First-principles data

Nb-Fe-Ir-Ni compound NbFeIrNi [Pmmm, #47], Pt(Ni) defect, 1 in 8 by r2SCAN meta-GGA -> density of states within about 0.4 eV of the Fermi level 0.473 states/eV per atom, spin polarisation near the Fermi level -41.11 %, net spin moment of the cell 14.79 μB, largest spin moment on one atom 2.566 μB
Y3NiCu2Al3 [P-62m], (10-10) surface, 12.0 Å film by GGA-PBEsol -> work function 3.07 eV
MgTl2SiTe4 [I-42m, #121], Vac(Si)× defect, 32-atom cell, from the pure elements by TM (remark: doubtful: it includes the strain energy of another functional's geometry) -> formation energy 2.44 eV
Sc2SbTe [P4/mmm], S substituting for Te, 1 in 8 by GGA-PBEsol (remark: doubtful) -> density of states within about 0.4 eV of the Fermi level 0.454 states/eV per atom
Co3Zn2Ge2 [R-3m], Rh substituting for Co (11-fold site), 1 in 12 by PET-OMat-S (machine-learned potential) -> substitution energy -0.48 eV
CaScAsO [Pmma, #51], P(O) defect, 1 in 8 by HSE06 hybrid DFT (remark: doubtful: it includes the strain energy of another functional's geometry) -> substitution energy 6.92 eV
Mg-Ni-Cu compound Mg4NiCu [P4/mcc, #124], (101) slab, 4.0 Å film by HSE06 hybrid DFT -> work function 3.44 eV
Nb-Mo-Zn compound Nb2MoZn [P4/mmm, #123] by PET-OMat-S (machine-learned potential) (remark: without LO-TO splitting) -> highest zone-center phonon frequency 239 cm-1
gadolinium telluride GdTe2 [P4/nmm, #129], (100) slab, 6.6 Å film by r2SCAN meta-GGA (remark: doubtful: it includes the strain energy of another functional's geometry) -> surface energy 0.66 J/m2
ruthenium tungsten oxide RuWO5 [Pmma, #51] by r2SCAN meta-GGA (remark: doubtful: the average over energy may be far from the value at the Fermi level itself, and can even change the other way) -> density of states within about 0.4 eV of the Fermi level 0.186 states/eV per atom
titanium molybdenum selenide TiMo2Se6 [P3m1, #156] by optB88-vdW -> density of states within about 0.4 eV of the Fermi level 0.212 states/eV per atom
Fe-Co-Ga compound FeCo5Ga6 [Immm, #71], (001) slab, 6.0 Å film by GGA-PBEsol -> work function 4.90 eV